Calculated properties

With HSE06 hybrid DFT, we obtain for CuNb2O6 (space group P-1) (remark: not the ground state; doubtful) a reciprocal of the direction-averaged inverse hole effective mass of 1.193 m_e.
With r2SCAN meta-GGA, we obtain for ScAl3GeO8 (space group No. 8) a reciprocal of the direction-averaged inverse hole effective mass of 5.959 m_e and a Γ-point frequency of the computational cell's topmost phonon branch of 893.7 cm-1.
With r2SCAN-L, we obtain for Rb3NbSe4 (space group No. 217) a reciprocal of the direction-averaged inverse hole effective mass of 1.332 m_e.
With PBEsol+D3(BJ), we obtain for SnBiF5 (space group No. 15) (remark: doubtful) a reciprocal of the direction-averaged inverse hole effective mass of 0.757 m_e.
With DFT (PBEsol), we obtain for Au6As2O6SeS (space group No. 146) a reciprocal of the direction-averaged inverse hole effective mass of 0.879 m_e.
Calculations on Ta3Mn3Ir3Al2Tl (space group No. 44) with TM (remark: doubtful: the gap is so narrow that the bands may be inverted) yield a reciprocal of the direction-averaged inverse hole effective mass of 0.385 m_e.
Calculations on MgZn3TeSe3 (space group Pm) with DFT (PBEsol) (remark: doubtful) yield a reciprocal of the direction-averaged inverse hole effective mass of 0.471 m_e.
Calculations on TiSi3C4 (space group No. 115) with DFT (PBEsol) yield a reciprocal of the direction-averaged inverse hole effective mass of 0.653 m_e, a Hill shear modulus of 94.66 GPa, an isotropic Young's modulus in the Voigt–Reuss–Hill (VRH) scheme of 246.0 GPa, an elastic modulus C11 of 430.1 GPa and an elastic modulus C12 of 42.06 GPa.
Calculations on KInCl4 (space group No. 88) with DFT (PBEsol) (remark: doubtful) yield a reciprocal of the direction-averaged inverse hole effective mass of 2.604 m_e.
With DFT (PBEsol), we obtain for SbGaO3 (space group No. 54) a reciprocal of the direction-averaged inverse hole effective mass of 0.988 m_e.
Calculations on Cu3PSSe3 (space group Cm) with r2SCAN+D4+SOC yield a reciprocal of the direction-averaged inverse hole effective mass of 0.263 m_e.
Calculations on Sn5SSe2Te2 (space group No. 160) with r2SCAN meta-GGA (remark: doubtful: the gap is so narrow that the bands may be inverted) yield a reciprocal of the direction-averaged inverse hole effective mass of 2.037 m_e.